Task: estimate the DFT-r2SCAN result for a Ru atom occupying a N lattice site (Ru_{N}) in dititanium nitride [P42/mnm] (rich limits set by the pure elements or spontaneous vacancies, ignoring other compounds) (remark: not checked against measurements).
Answer: dissolution energy of Ru from bulk Ru (Ti-rich) 2.79 eV and dissolution energy of Ru from bulk Ru (N-rich) 7.19 eV

Q: What does DD-r2SCAN give for a vacancy of O next to a vacancy of Si in α-quartz SiO2 [P3221] (net spin 0 μB at charge +2 and 1 μB at charge +1, in a metastable form at charge +2) (remark: a lower electronic state was found; it has rearranged away from the named sites; one charge is never the lowest (negative U); an unsure charge correction; such values missed their lab check)?
A: The vertical emission energy for radiative electron capture at charge state +2 is 3.76 eV and the vertical absorption energy for exciting a valence band electron to the defect at charge +2 is 6.82 eV.

Task: estimate the r2SCAN on HSE06 geometries result for the C-C pair (C_{Si}–C_{Si}) in β-silicon nitride (charge +1, spin 1/2, about Cs symmetry, nucleus: N with 1 C at 1.46 Å and 1 Si at 1.79 Å, with the most spin).
Answer: e²Qq/h (¹⁴N) -5.36 MHz and integrated spin magnetization in the atom's Voronoi volume 0.781 electrons

Task: estimate the DFT-r2SCAN result for a Ga atom (bonded to 4 O; 3.79 Å from the defect) at an O vacancy holding two H (charge +2; as one H on metal and a hydroxyl; the missing O was bonded to 2 Ga and 1 Zn; nearest metals Ga at 1.9 Å, Ga at 1.9 Å, Zn at 2.6 Å, In at 3.6 Å and Ga at 3.8 Å) in amorphous InGaZnO4 of low density (5.24 g/cm³) (remark: such values missed their lab check; a learned potential made the glass).
Answer: ⁷¹Ga NMR quadrupolar coupling parameter C_Q -17.0 MHz and electric field gradient asymmetry parameter 0.86

Task: estimate the rev-vdW-DF2 result for atomic oxygen incorporated interstitially just below the (111)-oriented Pt surface (2.1 O atoms/nm², most stable site 2.15 to 4.3 Å deep) (remark: this method missed its lab check on pure metals).
Answer: oxygen absorption energy from H2O gas with release of H2 gas (positive = endothermic) 3.74 eV and E − E(O on surface) 2.67 eV

Q: What does HISS give for a Cu atom occupying a Hf lattice site (Cu_{Hf}) in baddeleyite-type hafnium oxide (net spin 1 μB at charge 0 and 2 μB at charge -1, in a metastable form at charge -1) (remark: the same atoms are lower as another defect; this method missed its lab check)?
A: The acceptor level (0/−) above E_v is 1.50 eV and the acceptor level (0/−) below E_c is 5.08 eV.

Task: estimate the scalar-relativistic r2SCAN result for an isolated system of one neutral gallium atom and one neutral zirconium atom (lowest electronic state found).
Answer: excitation energy from the lowest to the next electron configuration found at 2.4 Å 0.65 eV

Q: What does PBEsol on rescaled r2SCAN geometries give for a free-standing 1.09 nm thick (110) film of Ir [Fm-3m] (8 atomic layers, with 9.5 Cl atoms/nm² adsorbed in an ordered layer on the top face, 300 K, current along [001]) (remark: not checked against measurements; functionals differ widely on its moments; the adsorbed atoms are so close that they probably repel and overlap)?
A: The ballistic conductance per width G/W at -0.2 eV relative to the Fermi level is 12.7 G₀/nm, the ballistic conductance per width G/W at -0.1 eV relative to the Fermi level is 13.1 G₀/nm, the ballistic conductance per width G/W at +0.1 eV relative to the Fermi level is 15.2 G₀/nm and the ballistic conductance per width G/W at +0.2 eV relative to the Fermi level is 15.4 G₀/nm.

Task: estimate the HISS result for an O vacancy near the interface of SiO2 on the polar faces of GaN (2.5 Å into the amorphous SiO2 from interface 1, the Ga face, (0001), of GaN against SiO2, at a site bonded to 2 Si, Fermi level at the VBM of GaN, against O2 molecules) (remark: one site in one model; not checked against measurements).
Answer: formation energy, charge state +1 4.29 eV and formation energy, charge state 0 5.59 eV

Q: What does scalar-relativistic MP2 give for an isolated system of one neutral nitrogen atom and one neutral chromium atom (lowest electronic state found, spin-unrestricted) (remark: unlike r2SCAN's)?
A: The net number of unpaired electrons at 0.7 Å is 1.

Q: What does transition-state theory on rev-vdW-DF2//r2SCAN+rVV10 give for the reaction Cl* + H* → HCl(g) (recombinative desorption) at two neighbouring rebonded atoms at a step's foot (Si-Cl and Si-H) on otherwise Cl-covered Si(001)-2×1 with rebonded SB steps (4.73 nm² cell) (remark: r2SCAN+rVV10 missed its lab check on barriers; the products lie above the transition state; the saddle may be that of another motion)?
A: The log10 of the rate constant in s⁻¹ at 400 °C is -5.7, the log10 of the rate constant in s⁻¹ at 600 °C is -1.1, the log10 of the rate constant in s⁻¹ at 800 °C is 1.8 and the log10 of the rate constant in s⁻¹ at 1000 °C is 3.7.

Task: estimate the r2SCAN+rVV10 result for a (100) slab of the tetragonal P42/nmc polymorph of ZrO2 between short-circuited W(110) capacitor plates (8 cation planes thick, clamped to the polar phase's lattice, pseudocubic indices, fourfold axis in the plane along the polar phase's long axis, bcc W strained to fit the film, abrupt single-domain model, at the narrower of its two interfaces) (remark: not checked against measurements).
Answer: interlayer spacing between the last cation layer of the film and the first electrode layer 2.65 angstrom, Δz_buckling (first electrode layer) 0.24 angstrom, electrode Bader charge (half nearest the interface) 2.30 e/nm², average Bader charge of the film's outermost O atoms -1.27 e and furthest extent of the film's oxygen beyond its last cation layer towards the electrode 1.22 angstrom

Task: estimate the PBE0-D3(BJ)/SMD//B3LYP-D4 result for Ge-Si bond oxidation in an aqueous medium with H2O2 as the oxidizing agent (SiGe represented by a Ge(SiH3)(OH)2-SiH3 cluster) (6 further explicit waters, etchant at 1 mol/L, multistep oxidation) (remark: this method missed its lab check; the change with temperature is unreliable; ωB97M-V's barriers for Ge and SiGe are far above those from measured etch rates).
Answer: log10 k (Eyring, per bond, k in s⁻¹, 80 °C, 1 M etchant) 0.0

Q: What does RPBE//r2SCAN+rVV10 give for the reaction CH3Cl(g) → CH3* + Cl* (dissociative adsorption) at two neighbouring top atoms (bare C and bare C) on otherwise H-covered 4H-SiC(000-1) (0.98 nm² cell) (remark: r2SCAN+rVV10 missed its lab check on barriers; a higher saddle may lie on the way; a spin crossing wasn't calculated)?
A: The activation barrier relative to the adsorbed state is 1.21 eV, the transition-state energy relative to the separated reactants is 1.27 eV, the barrier for the reverse reaction is 3.94 eV and the overall energy barrier (largest rise from any state to a later one) is 1.27 eV.

Task: estimate the a collision-limit estimate on r2SCAN-D4//PBE0-D3(BJ) result for the gas-phase reaction HfFCl3 → HfFCl2 + Cl (remark: not checked against measurements).
Answer: maximum possible log10 k∞ at 200 °C, k∞ in s⁻¹ -38.7, maximum possible log10 k∞ at 300 °C, k∞ in s⁻¹ -29.0 and maximum possible log10 k∞ at 400 °C, k∞ in s⁻¹ -22.2

Task: estimate the RPBE//r2SCAN+rVV10 result for the reaction H2S(g) → S(surface) + H2(g) on initially bare Cu(110), after adsorbing 1.4 S per nm² (0.72 nm² cell) (remark: r2SCAN+rVV10 missed its lab check).
Answer: average reaction energy from zero to this coverage -1.20 eV

Q: What does transition-state theory on r2SCAN+rVV10 (no better than guessing on published processes) give for the initial uptake of tricarbonyl(trimethylenemethane)ruthenium after the inhibitor (dimethylamino)trimethylsilane (100 Pa; a layer with a one-molecule gap in each cell wherever it stays) on bare Ru(0001) vs. hydroxylated m-ZrO2(-111), σ(μ-OH) = 4.5 nm⁻² (precursor at 10 Pa) (remark: this method missed its lab check on sticking probabilities; first steps on ideal surfaces, not a film's selectivity; the limits are for a further step that takes 1 s or no time; this approach missed its lab check on selectivity; uptake on Ru(0001) may be too high)?
A: The lower limit of log10 of the uptake-rate ratio Ru(0001)/ZrO2 at 150 °C is 10.4 and the upper bound for the uptake rate on Ru(0001) relative to that on ZrO2, as log10, at 150 °C is 17.6.

Task: estimate the scalar-relativistic r2SCAN result for an isolated pair of neutral Na and Rh atoms (lowest electronic state found, relative to the separate atoms) (remark: not checked against measurements).
Answer: V(r = 1.1 Å) 51.27 eV, V(r = 1.2 Å) 32.15 eV, V(r = 1.3 Å) 20.16 eV, V(r = 1.4 Å) 12.76 eV, V(r = 1.5 Å) 8.216 eV and V(r = 1.6 Å) 5.392 eV

Q: What does LAK on r2SCAN geometries give for an In atom (bonded to 5 O; 3.17 Å from the defect) at an O vacancy (charge +2; the missing O was bonded to 3 In; nearest metals In at 2.1 Å, In at 2.2 Å, In at 2.3 Å, In at 3.2 Å and In at 3.3 Å) in amorphous In-Ga-Zn oxide (In:Ga:Zn = 3:1:1) (remark: such values missed their lab check, which had only other elements; a learned potential made the glass)?
A: The quadrupole coupling constant C_Q of ¹¹⁵In is 195 MHz.

Task: estimate the transition-state theory with Eckart tunneling on ωB97M-V//ωB97X-D3(BJ) (ωB97X-V for some structures) result for the gas-phase reaction MoO2Br2 + Si(NH2)4 → MoO(OSi(NH2)3)(NH2)Br2 (second reactant: a molecular model of an amino group; surface modeled: silicon nitride) (remark: not checked against measurements; another of the model's groups binds in the highest saddle, which may lie too low; overstated, as the saddle lies below the reactants).
Answer: log10(k_∞/k_coll) at 100 °C -5.6, log10(k_∞/k_coll) at 200 °C -5.9, log10(k_∞/k_coll) at 300 °C -6.1 and log10(k_∞/k_coll) at 400 °C -6.2

Task: estimate the DFT-r2SCAN result for Nb on Ru's site at the antiphase boundary on (112) in RuAl [Pm-3m] (with a shift of 1/2[11-1], after sliding sideways from the ideal structure) (remark: not checked against measurements).
Answer: ΔE_seg (site adjacent to the fault plane, nearest position, negative = segregation favored) -0.976 eV

Task: estimate the B2GP-PLYP-D3(BJ)//ωB97X-D3(BJ) result for the gas-phase dissociative electron attachment e⁻ + AlCpCl2 → AlCpCl + Cl⁻ (remark: not checked against measurements).
Answer: thermochemical threshold at 0 K 1.29 eV

Task: estimate the PBE0-D3(BJ) result for gaseous TeFCl.
Answer: Te-F bond distance, center to ligand 1.899 angstrom, Te-Cl bond distance, center to ligand 2.306 angstrom, IAO partial charge of the central Te atom 0.84 e and q_Bader(Te), central atom 1.11 e

Q: What does transition-state theory with Eckart tunneling on PBE0-D3(BJ)//ωB97X-D3(BJ) give for the gas-phase oxidative addition Pt(CH3)2 + SiH2Cl2 → Pt(SiH2Cl)(CH3)2Cl (remark: the same calculation in ωB97M-V missed its lab check on rates; overstated, as the saddle lies below the reactants; may be far slower at low pressure)?
A: The log₁₀ of the rate coefficient in cm³ molecule⁻¹ s⁻¹ at 100 °C in the high-pressure limit is -9.6, the log₁₀ of the rate coefficient in cm³ molecule⁻¹ s⁻¹ at 200 °C in the high-pressure limit is -9.6, the log₁₀ of the rate coefficient in cm³ molecule⁻¹ s⁻¹ at 300 °C in the high-pressure limit is -9.9 and the log₁₀ of the rate coefficient in cm³ molecule⁻¹ s⁻¹ at 400 °C in the high-pressure limit is -10.5.

Q: What does ωB97M-V//ωB97X-D3(BJ) give for gas-phase OH⁺ formation via e⁻ + AlH(OH)2 → AlH(OH) + OH⁺ + 2e⁻ (remark: not checked against measurements)?
A: The thermochemical threshold at 0 K is 18.56 eV.

Q: What does optB88-vdW//r2SCAN+rVV10 give for the reaction O-H* + Ru(tmm)(CO)3 → O-Ru(CO)3(tmm·H)* (Ru(tmm)(CO)3 = tricarbonyl(trimethylenemethane)ruthenium) at a full inhibitor layer of (dimethylamino)trimethylsilane (bound by SiMe3(NMe2) + H* → SiC3H9* + C2H7N; 2.7 per nm²) on amorphous WO3, OH coverage 4.1 nm⁻² (native WOx model) (1.46 nm² cell) (remark: not checked against measurements; one patch of a glass that a learned potential made)?
A: The energy of the adsorbed products relative to the separated reactants is 2.11 eV.

Task: estimate the DFT-PBEsol result for Lu1 Zn3 [Pnma] (r2SCAN structure, axes b < a < c).
Answer: Sharvin conductance per unit area through the (001) plane 0.341 ×10¹⁵ S/m², Sharvin conductance per unit area through the (100) plane 0.456 ×10¹⁵ S/m², Sharvin conductance per unit area through the (010) plane 0.529 ×10¹⁵ S/m², Sharvin conductance per unit area through the (110) plane 0.519 ×10¹⁵ S/m², Sharvin conductance per unit area through the (101) plane 0.458 ×10¹⁵ S/m² and Sharvin conductance per unit area through the (011) plane 0.512 ×10¹⁵ S/m²

Q: What does r2SCAN+rVV10 give for the reaction H2 → H* + H* (on the surface's metal atoms) on pristine (100) surface of TiN (1.16 nm² cell) (remark: this method missed its lab check on barriers)?
A: The activation energy from the adsorbed state is 1.18 eV and the transition-state energy relative to the separated reactants is 1.01 eV.

Q: What does rev-vdW-DF2 give for an ordered monolayer of the phosphonic acid C4H11O3P (R-PO(OH)2 → RPO3H* + ½ H2, R = butyl) on clean Ag(111) (4.63 molecules per nm², 1 per cell) (remark: not checked against measurements)?
A: The ΔE_rxn per molecule (vs uncoated surface + gas, negative if favourable) is -1.29 eV, the area-normalized reaction energy with respect to the uncoated substrate and the vapor (negative values favorable) is -6.0 eV/nm² and the work function of the bare surface is 4.77 eV.

Q: What does optB88-vdW//rev-vdW-DF2 give for the surface reaction RuOF_ads → RuF_ads + O_ads on Ru(0001) with 3.9 × 10¹⁴ cm⁻² of preadsorbed O (1.02 nm² cell) (remark: this method puts whole depositions too far uphill)?
A: The ΔE of reaction with adsorbates at infinite separation is -0.19 eV.

Q: What does DFT-HSE06 give for an adatom of Te on free-standing monolayer 2H-MoS2 (remark: such sites, shapes and spins missed their lab check)?
A: The Te atom height h relative to the outer atomic plane of the sheet at charge 0 is 2.30 angstrom, the q_Bader(Te), charge state 0 is 0.08 e, the net spin magnetic moment (q = -1) is 1 Bohr magnetons, the nearest-neighbor distance of the Te atom (to S) in the -1 charge state is 2.40 angstrom, the Te atom height h relative to the outer atomic plane of the sheet at charge -1 is 2.45 angstrom and the q_Bader(Te), charge state -1 is -0.15 e.

Task: estimate the DFT-r2SCAN result for amorphous indium gallium oxide (1:5 In:Ga) with one O replaced by F (at an O site originally bonded to Ga at 1.87 Å, Ga at 1.94 Å, In at 2.16 Å) (remark: a learned potential made the glass; not checked against measurements; one site in one model).
Answer: incorporation energy of ½F2 into the O vacancy (initial charge 0, final charge +1, Fermi energy at the CBM, negative if exothermic) -4.42 eV and incorporation energy of ½F2 into the O vacancy (initial charge +2, final charge +1, Fermi energy at the CBM, negative if exothermic) -4.86 eV